DFT results

DFT (r2SCAN) run on stack of SiO2 on Si0.75Ge0.25(001) strained to Si, at interface 2 (remark: one small model of the interface; the alloy is an ordered stand-in; the same calculation in HSE06 missed its lab check) finished: ΔEv (Si0.75Ge0.25 VBM − a-SiO2 VBM) = 3.76 eV, height of the amorphous SiO2 conduction band edge above that of Si0.75Ge0.25 = 2.03 eV
TASK run on a-Al2O3/a-SiO2 interface system, at interface 2 (remark: one small model of the interface; the same calculation in HSE06 missed its lab check) finished: valence band offset, VBM of amorphous Al2O3 minus VBM of amorphous SiO2 = 0.61 eV, CB offset for electrons in a-Al2O3 at the a-SiO2 barrier, EC(a-SiO2) − EC(a-Al2O3) = 1.77 eV
optB86b-vdW run on single-layer SnSe2 stacked on polar single-layer Ga2Se3 with the α-In2Se3 structure, 1×1 on 1×1 supercell, polar layer strained to match, polarization pointing away from SnSe2, which sits on the sixfold-coordinated side (remark: not checked against measurements) finished: E_VBM(SnSe2) − E_VBM(polar layer) = 0.166 eV, SnSe2 VB edge position relative to E_vac below the polar layer = -4.995 eV, conduction band offset ΔEc (SnSe2 minus polar layer) = -0.048 eV, lowest conduction-band energy of SnSe2 referred to the vacuum on the polar-layer side of the heterostructure = -4.265 eV
DFT (r2SCAN) run on a-Al2O3/a-Si3N4 interface system, at interface 1 (remark: one small model of the interface; the same calculation in HSE06 missed its lab check) finished: valence band offset, VBM of amorphous Si3N4 minus VBM of amorphous Al2O3 = 2.41 eV, CB offset for electrons in a-Si3N4 at the a-Al2O3 barrier, EC(a-Al2O3) − EC(a-Si3N4) = -1.59 eV
rev-vdW-DF2 with spin-orbit coupling run on single-layer WSe2 stacked on polar single-layer In2S3 with the α-In2Se3 structure, (2×2)/(√3×√3)R30° supercell, polar layer strained to match, polarization pointing toward WSe2 on its tetrahedral side (remark: not checked against measurements) finished: E_VBM(WSe2) − E_VBM(polar layer) = 0.475 eV, WSe2 VB edge position relative to E_vac below the polar layer = -6.586 eV, conduction band offset ΔEc (WSe2 minus polar layer) = 0.443 eV, lowest conduction-band energy of WSe2 referred to the vacuum on the polar-layer side of the heterostructure = -5.351 eV
HSE06+D3(BJ) run on a stack of amorphous Al2O3 on SnO(001), interface 1 (remark: one small model of the interface; this method missed its lab check) finished: ΔEv (SnO VBM − a-Al2O3 VBM) = 2.99 eV, height of the amorphous Al2O3 conduction band edge above that of SnO = 2.20 eV
TASK run on Al2O3/Ge(001) stack, interface 1, the upper (001) face of Ge against Al2O3 (remark: one small model of the interface; the same calculation in HSE06 missed its lab check) finished: valence band edge of Ge relative to that of amorphous Al2O3 = 1.81 eV, E_CBM(a-Al2O3) − E_CBM(Ge) = 3.58 eV
optB86b-vdW run on single-layer BN stacked on polar single-layer Al2Se3 with the α-In2Se3 structure, √7×√7 on √3×√3 cells, rotated by 11°, the polar layer strained to fit, the polar layer's dipole towards BN, which lies on its fourfold side (remark: not checked against measurements) finished: E_VBM(BN) − E_VBM(polar layer) = -1.088 eV, BN VB edge position relative to E_vac below the polar layer = -7.826 eV
HISS run on stack of nitrided SiO2 on the polar faces of 4H-SiC, interface 1, the Si face, (0001), of 4H-SiC against nitrided SiO2 (remark: one small model of the interface; the same calculation in HSE06 missed its lab check) finished: valence band offset (VBM of 4H-SiC less that of amorphous SiO2) = 2.94 eV, conduction band offset (CBM of amorphous SiO2 less that of 4H-SiC) = 1.93 eV
HISS run on stack of Al2O3 on Ga-terminated GaSb(001), interface 1, the upper cation-terminated (001) face of GaSb against Al2O3 (remark: one small model of the interface; the same calculation in HSE06 missed its lab check) finished: ΔEv (GaSb VBM − a-Al2O3 VBM) = 3.63 eV, height of the amorphous Al2O3 conduction band edge above that of GaSb = 2.00 eV
optB86b-vdW run on monolayer MoS2 supported by a polar CuBiP2S6 monolayer, (2×2) on (1×1), polar sheet strained to be commensurate, its out-of-plane polarisation away from the MoS2 stacked on its non-Cu side (remark: not checked against measurements) finished: E_VBM(MoS2) − E_VBM(polar layer) = 0.372 eV, MoS2 VB edge position relative to E_vac below the polar layer = -5.721 eV, conduction band offset ΔEc (MoS2 minus polar layer) = 0.092 eV, lowest conduction-band energy of MoS2 referred to the vacuum on the polar-layer side of the heterostructure = -4.012 eV
TASK run on a stack of HfO2 on In-terminated InAs(001), interface 2, the lower cation-terminated (001) face of InAs against HfO2 (remark: one small model of the interface; the same calculation in HSE06 missed its lab check) finished: ΔEv (InAs VBM − a-HfO2 VBM) = 1.73 eV, height of the amorphous HfO2 conduction band edge above that of InAs = 3.01 eV